[HSEsol] MoWO₆, 2D form (remark: doubtful): ionization energy = 9.84 eV
[PBE+U] Cr2As2O7 (C2/m): lattice constant a = 7.325 Å, lattice constant b = 8.746 Å, lattice constant c = 4.959 Å, β of the conventional cell = 108.7 °
[GGA-PBE] Ag2S (Pn-3m) (remark: doubtful): mean distance to the nearest neighbour = 2.356 Å, lattice constant a = 5.440 Å, mean distance from the Ag site to its 2 nearest neighbours = 2.356 Å
[revPBE] rhombohedral FeAgC₂O₆ (R3̄, rhombohedral), uniaxially strained by -2% along [0001] (remark: not the ground state): net magnetic moment = 0.50 μB/atom
[GGA-PBE] monoclinic Ga₅InP₆ (Cm, monoclinic): bulk modulus = 73 GPa
[MACE-MPA-0 (machine-learned potential)] Zr3GeO8 (Cmmm): shear modulus (Hill average) = 83.97 GPa, Young's modulus (Hill average) = 218.2 GPa, Poisson's ratio (Hill average) = 0.299, longitudinal speed of sound in a polycrystal = 7.443 km/s, transverse speed of sound in a polycrystal = 3.984 km/s, elastic Debye temperature = 572.3 K
[GGA-PBEsol] NbAlN2 (P-3m1) (remark: doubtful): mean Fermi velocity = 4.419 10⁵ m/s
[GGA-PBE] orthorhombic IrTaO₄ (Cmmm, orthorhombic): density = 10.49 g/cm³, mean distance to the nearest neighbour = 2.015 Å, lattice constant a = 6.582 Å, lattice constant b = 6.661 Å, lattice constant c = 3.155 Å, mean distance from the Ir site to its 6 nearest neighbours = 2.044 Å